Computed values

PBEsol gives tetragonal HfTa3Nb4 (P4/mmm) an elastic stiffness coefficient c33 of 237.6 GPa, an elastic stiffness coefficient c44 of 41.31 GPa, a Poisson's ratio (Hill) of 0.387, a longitudinal sound speed in the polycrystalline material of 4.316 km s⁻¹, an aggregate shear-wave velocity V_S of 1.853 km s⁻¹ and a Debye temperature from elastic wave velocities of 237.9 K.
MACE-MPA-0 (machine-learned potential) predicts that TiCuB (P-3m1) has an atomic volume of 12 Å^3/atom.